First-principles data

Compound, Space group, Method, Result
indium(II) chloride (InCl2), #52, "a calculation of effective masses (r2SCAN on HSE06's structure, without spin-orbit coupling)", electron effective mass for density of states calculations 1.78 m0; DOS effective mass md* for holes 7.74 m0; mean hole effective mass mh* 4.22 m0; minimum energy separation to the next conduction band for states near the CBM 0.10 eV; lightest principal electron mass 1.19 m0; electron effective mass in the heaviest direction 2.40 m0
TlRbSiS3, #12, r2SCAN+rVV10, electron effective mass for density of states calculations 1.53 m0; DOS effective mass md* for holes 2.23 m0; minimum energy separation to the next conduction band for states near the CBM 0.98 eV; lightest principal electron mass 0.78 m0; electron effective mass in the heaviest direction 2.40 m0; energy of the lowest opposite-spin conduction state above the conduction band minimum 0.00 eV
MgBe2P2, P-3m1, "r2SCAN+rVV10, without spin-orbit coupling, at 300 K", electron effective mass for density of states calculations 0.53 m0; DOS effective mass md* for holes 1.12 m0
Ag2GeTe2S, #36, r2SCAN+rVV10, electron effective mass for density of states calculations 0.11 m0; DOS effective mass md* for holes 1.41 m0; minimum energy separation to the next conduction band for states near the CBM 0.63 eV; lightest principal electron mass 0.08 m0; electron effective mass in the heaviest direction 0.18 m0; energy of the lowest opposite-spin conduction state above the conduction band minimum 0.00 eV
indium sulfide (In2S3), #167, r2SCAN+rVV10, electron effective mass for density of states calculations 0.11 m0; DOS effective mass md* for holes 3.34 m0; minimum energy separation to the next conduction band for states near the CBM 1.54 eV; lightest principal electron mass 0.11 m0; electron effective mass in the heaviest direction 0.11 m0; energy of the lowest opposite-spin conduction state above the conduction band minimum 0.00 eV
KTlGeSe3, C2/m, r2SCAN+rVV10, electron effective mass for density of states calculations 1.76 m0; DOS effective mass md* for holes 2.91 m0; minimum energy separation to the next conduction band for states near the CBM 0.65 eV; lightest principal electron mass 0.57 m0; electron effective mass in the heaviest direction 2.59 m0; energy of the lowest opposite-spin conduction state above the conduction band minimum 0.00 eV
NbAgRb2Se4, #70, "r2SCAN, without spin-orbit coupling, at 300 K", electron effective mass for density of states calculations 4.23 m0; DOS effective mass md* for holes 2.83 m0
Ga2GeTe, #122, "a calculation of effective masses (r2SCAN on HSE06's structure, without spin-orbit coupling)", electron effective mass for density of states calculations 0.04 m0; DOS effective mass md* for holes 0.90 m0; mean hole effective mass mh* 0.33 m0; minimum energy separation to the next conduction band for states near the CBM 0.63 eV; lightest principal electron mass 0.05 m0; electron effective mass in the heaviest direction 0.05 m0
ordered Mg0.75Zn0.25S, #31, "a calculation of effective masses (r2SCAN on HSE06's structure, without spin-orbit coupling)", electron effective mass for density of states calculations 0.27 m0; DOS effective mass md* for holes 1.69 m0; mean hole effective mass mh* 1.31 m0; minimum energy separation to the next conduction band for states near the CBM 0.86 eV; lightest principal electron mass 0.26 m0; electron effective mass in the heaviest direction 0.29 m0
In3AsP2, #9, "a calculation of effective masses (r2SCAN on HSE06's structure, without spin-orbit coupling)", electron effective mass for density of states calculations 0.06 m0; DOS effective mass md* for holes 1.18 m0; mean hole effective mass mh* 0.48 m0; minimum energy separation to the next conduction band for states near the CBM 0.82 eV; lightest principal electron mass 0.06 m0; electron effective mass in the heaviest direction 0.06 m0
In2Se5, C2/c, "a calculation of effective masses (r2SCAN on HSE06+D3's structure, without spin-orbit coupling)", electron effective mass for density of states calculations 0.51 m0; DOS effective mass md* for holes 2.18 m0; mean hole effective mass mh* 1.99 m0; minimum energy separation to the next conduction band for states near the CBM 0.00 eV; lightest principal electron mass 0.23 m0; electron effective mass in the heaviest direction 0.98 m0
InMg2AgS4, #31, r2SCAN+rVV10, electron effective mass for density of states calculations 0.25 m0; DOS effective mass md* for holes 2.51 m0; minimum energy separation to the next conduction band for states near the CBM 0.92 eV; lightest principal electron mass 0.24 m0; electron effective mass in the heaviest direction 0.27 m0; energy of the lowest opposite-spin conduction state above the conduction band minimum 0.00 eV
Li2HgSnTe4, I-42m, r2SCAN+rVV10, electron effective mass for density of states calculations 0.22 m0; DOS effective mass md* for holes 1.42 m0; minimum energy separation to the next conduction band for states near the CBM 1.26 eV; lightest principal electron mass 0.16 m0; electron effective mass in the heaviest direction 0.20 m0; energy of the lowest opposite-spin conduction state above the conduction band minimum 0.00 eV
silicon ditelluride (SiTe2), #122, "a calculation of effective masses (r2SCAN on HSE06+D3's structure, without spin-orbit coupling)", electron effective mass for density of states calculations 0.63 m0; DOS effective mass md* for holes 0.46 m0; mean hole effective mass mh* 0.48 m0; minimum energy separation to the next conduction band for states near the CBM 0.00 eV; lightest principal electron mass 0.38 m0; electron effective mass in the heaviest direction 0.45 m0
tetragonal yttrium phosphate, -, "a calculation of effective masses (r2SCAN on HSE06's structure, without spin-orbit coupling)", electron effective mass for density of states calculations 4.50 m0; DOS effective mass md* for holes 4.39 m0; mean hole effective mass mh* 3.10 m0; minimum energy separation to the next conduction band for states near the CBM 0.02 eV; lightest principal electron mass 1.72 m0; electron effective mass in the heaviest direction 2.28 m0
Bi2Ge2S5, Pnma, r2SCAN+rVV10, electron effective mass for density of states calculations 0.84 m0; DOS effective mass md* for holes 1.93 m0; minimum energy separation to the next conduction band for states near the CBM 0.00 eV; lightest principal electron mass 0.34 m0; electron effective mass in the heaviest direction 0.82 m0; energy of the lowest opposite-spin conduction state above the conduction band minimum 0.00 eV
orthorhombic perovskite strontium plumbate, -, r2SCAN, electron effective mass for density of states calculations 0.60 m0; DOS effective mass md* for holes 2.97 m0; minimum energy separation to the next conduction band for states near the CBM 1.96 eV; lightest principal electron mass 0.48 m0; electron effective mass in the heaviest direction 0.77 m0; energy of the lowest opposite-spin conduction state above the conduction band minimum 0.00 eV
alpha-Bi2O2(SeO3), Aem2, r2SCAN, electron effective mass for density of states calculations 0.78 m0; DOS effective mass md* for holes 3.87 m0; minimum energy separation to the next conduction band for states near the CBM 0.18 eV; lightest principal electron mass 0.46 m0; electron effective mass in the heaviest direction 1.26 m0; energy of the lowest opposite-spin conduction state above the conduction band minimum 0.00 eV
ScAl3N4, Cm, r2SCAN, electron effective mass for density of states calculations 0.34 m0; DOS effective mass md* for holes 7.68 m0; minimum energy separation to the next conduction band for states near the CBM 0.60 eV; lightest principal electron mass 0.32 m0; electron effective mass in the heaviest direction 0.42 m0; energy of the lowest opposite-spin conduction state above the conduction band minimum 0.00 eV
SrGeP2O8, #12, "a calculation of effective masses (r2SCAN on HSE06's structure, without spin-orbit coupling)", electron effective mass for density of states calculations 0.65 m0; DOS effective mass md* for holes 3.56 m0; mean hole effective mass mh* 2.04 m0; minimum energy separation to the next conduction band for states near the CBM 1.79 eV; lightest principal electron mass 0.47 m0; electron effective mass in the heaviest direction 0.88 m0
Al4CON2, #121, r2SCAN, electron effective mass for density of states calculations 0.41 m0; DOS effective mass md* for holes 2.36 m0; minimum energy separation to the next conduction band for states near the CBM 0.60 eV; lightest principal electron mass 0.37 m0; electron effective mass in the heaviest direction 0.44 m0; energy of the lowest opposite-spin conduction state above the conduction band minimum 0.00 eV
corundum-type Nb2Mg4O9, -, "a calculation of effective masses (r2SCAN on HSE06's structure, without spin-orbit coupling)", electron effective mass for density of states calculations 1.59 m0; DOS effective mass md* for holes 7.19 m0; mean hole effective mass mh* 3.36 m0; minimum energy separation to the next conduction band for states near the CBM 0.17 eV; lightest principal electron mass 1.34 m0; electron effective mass in the heaviest direction 1.94 m0
wurtzite lithium chloride, -, "a calculation of effective masses (r2SCAN on HSE06's structure, without spin-orbit coupling)", electron effective mass for density of states calculations 0.53 m0; DOS effective mass md* for holes 2.84 m0; mean hole effective mass mh* 2.30 m0; minimum energy separation to the next conduction band for states near the CBM 2.15 eV; lightest principal electron mass 0.53 m0; electron effective mass in the heaviest direction 0.54 m0
β-hafnium molybdate, #15, r2SCAN, electron effective mass for density of states calculations 1.96 m0; DOS effective mass md* for holes 6.21 m0; minimum energy separation to the next conduction band for states near the CBM 0.16 eV; lightest principal electron mass 1.25 m0; electron effective mass in the heaviest direction 2.86 m0; energy of the lowest opposite-spin conduction state above the conduction band minimum 0.00 eV
ScIn3O6, R3, r2SCAN+rVV10, electron effective mass for density of states calculations 0.29 m0; DOS effective mass md* for holes 14.05 m0; minimum energy separation to the next conduction band for states near the CBM 2.79 eV; lightest principal electron mass 0.29 m0; electron effective mass in the heaviest direction 0.32 m0; energy of the lowest opposite-spin conduction state above the conduction band minimum 0.00 eV
yttrium gallium garnet (Y3Ga5O12), -, r2SCAN, electron effective mass for density of states calculations 0.35 m0; DOS effective mass md* for holes 14.37 m0; minimum energy separation to the next conduction band for states near the CBM 1.08 eV; lightest principal electron mass 0.35 m0; electron effective mass in the heaviest direction 0.35 m0; energy of the lowest opposite-spin conduction state above the conduction band minimum 0.00 eV
ordered Ga0.5Al0.5Sb, #160, r2SCAN, electron effective mass for density of states calculations 0.07 m0; DOS effective mass md* for holes 1.12 m0; minimum energy separation to the next conduction band for states near the CBM 1.08 eV; lightest principal electron mass 0.06 m0; electron effective mass in the heaviest direction 0.11 m0; energy of the lowest opposite-spin conduction state above the conduction band minimum 0.00 eV
Sc2GeTe4, #166, r2SCAN, electron effective mass for density of states calculations 5.70 m0; DOS effective mass md* for holes 1.32 m0; minimum energy separation to the next conduction band for states near the CBM 0.00 eV; lightest principal electron mass 1.22 m0; electron effective mass in the heaviest direction 2.48 m0; energy of the lowest opposite-spin conduction state above the conduction band minimum 0.00 eV
GaInSe3, #169, r2SCAN+rVV10, electron effective mass for density of states calculations 0.17 m0; DOS effective mass md* for holes 4.44 m0; minimum energy separation to the next conduction band for states near the CBM 0.31 eV; lightest principal electron mass 0.17 m0; electron effective mass in the heaviest direction 0.19 m0; energy of the lowest opposite-spin conduction state above the conduction band minimum 0.00 eV
cubic perovskite strontium germanate, -, r2SCAN, electron effective mass for density of states calculations 0.18 m0; DOS effective mass md* for holes 4.77 m0; lightest principal electron mass 0.19 m0; electron effective mass in the heaviest direction 0.19 m0; energy of the lowest opposite-spin conduction state above the conduction band minimum 0.00 eV; closest approach in energy of the top valence band to the next lower band around the VBM 0.00 eV
beta-zirconium molybdate, -, r2SCAN+rVV10, electron effective mass for density of states calculations 2.16 m0; DOS effective mass md* for holes 6.04 m0; minimum energy separation to the next conduction band for states near the CBM 0.12 eV; lightest principal electron mass 1.26 m0; electron effective mass in the heaviest direction 3.32 m0; energy of the lowest opposite-spin conduction state above the conduction band minimum 0.00 eV
InNaS2, #166, "r2SCAN+rVV10, without spin-orbit coupling, at 300 K", electron effective mass for density of states calculations 0.93 m0; DOS effective mass md* for holes 5.28 m0